Ba2LaF7 (P21/c)
functional: r2SCAN shifted to the HSE06 gap
onset of direct absorption at 1 per μm: 8.92 eV
theoretical onset above band gap: 0.12 eV
onset of direct absorption at 10 per μm: 9.19 eV
direct absorption at 589 nm: 0.00 per μm
efficiency of an ideal solar cell 0.5 μm thick by direct absorption: 0.0 %

MnPt6In (P4/mmm, no. 123)
functional: DFT (r2SCAN)
bulk modulus: 222 GPa

Mg6ZnCoO8 (P4/mmm, no. 123)
functional: r2SCAN+U
electron density of states mass: 18 m_e
effective density of conduction states at 300 K: 1.8e+21 per cm³
distance to the next conduction band of its spin: 0.16 eV
hole mass: 1.5 m_e
hole density of states mass: 1.9 m_e
effective density of valence states at 300 K: 6.5e+19 per cm³

Ni6Zn2Ge (P-62m, no. 189)
functional: DFT (r2SCAN)
electrons per atom (filled shells, Ni 3d): 9.0
band centre from the Fermi level (filled shells, Ni 3d): -1.70 eV
electrons per atom (filled shells, Zn 3d): 10
band centre from the Fermi level (filled shells, Zn 3d): -7.29 eV
electrons per atom (filled shells, Ge 4s): 1.4
band centre from the Fermi level (filled shells, Ge 4s): -10.03 eV

C28H24CoN4O10 (P-1)
functional: r2SCAN+rVV10
net moment: 0.0 μB per atom

Pd5InBi (P4/mmm, no. 123)
functional: DFT (r2SCAN)
mean Bader charge (Pd): -0.27 e
mean Bader charge (In): 0.85 e
mean Bader charge (Bi): 0.51 e

Ba3TmRu2O9 (P6_3/mmc, no. 194)
functional: DFT (r2SCAN)
bulk over shear modulus: 2.17
longitudinal sound speed: 5.52 km/s
transverse sound speed: 2.95 km/s
mean sound speed: 3.29 km/s
Debye temperature: 404 K
minimum lattice thermal conductivity: 1.1 W/(m K)

MgCu4Sb (F-43m, no. 216)
functional: DFT (r2SCAN)
unscreened plasma energy of free electrons: 5.18 eV
lowest plasmon: 15.05 eV
plasmonic quality −ε1/ε2 at 633 nm: 0.55
sunlight absorbed by an opaque piece: 33 %
daylight through a 10 nm film: 21 %
mean interband ε2 from 800 to 2500 nm: 43

YbPtSi (Pnma, no. 62)
functional: hybrid DFT (HSE06)
theoretical band gap: 0.0 eV

K2UO2S2 (C2/m, no. 12)
functional: DFT (r2SCAN)
electron mass (along b): 3.2 m_e

monoclinic zinc metasilicate pyroxene
functional: r2SCAN shifted to the HSE06 gap
refractive index at 589 nm (at 4° from a): 1.69
refractive index at 589 nm (along b): 1.70
refractive index at 589 nm (nearly perpendicular to the ab plane): 1.73
experimental value: ZnSiO3 (amorphous): refractive index = 1.65 (at 589 nm)

Mg6NiAg5 (Immm, no. 71)
functional: DFT (r2SCAN)
theoretical band gap: 0.0 eV